{"formula": "ZnInAsTe", "sg": "R3m", "xc": "a fit to the RPA's screening (on r2SCAN's bands)", "range-separation parameter μ [Å⁻¹]": 1.16}
{"formula": "Zn3BeTe4", "sg": "P-43m", "xc": "a fit to the RPA's screening (on r2SCAN's bands)", "range-separation parameter μ [Å⁻¹]": 1.18}